{"formula": "adsorbate-free Ru (0001) facet", "case": "intact adsorbed NH2, adsorbate coverage of 0.99 per nm²", "xc": "r2SCAN on r2SCAN+rVV10 geometries", "work function Φ of the adsorbate/substrate system [eV]": 4.61}